Calculated properties

Ca3Bi2 (P-3m1) by PET-OMAD-S (machine-learned potential) (remark: without LO-TO splitting) → top optical phonon 171 cm⁻¹
Hg4TeS3 (P-43m) by PBE → transverse speed of sound in a polycrystal 1.373 km/s, elastic Debye temperature 149.3 K